Calculated properties

[r²SCAN] ordered Mg0.25Zn0.75O(010) slab (Cm): surface formation energy = 1.3 J m⁻²
[r²SCAN] NaBeP(0001) slab (P63/mmc) (remark: may be polar): surface formation energy = 1.2 J m⁻²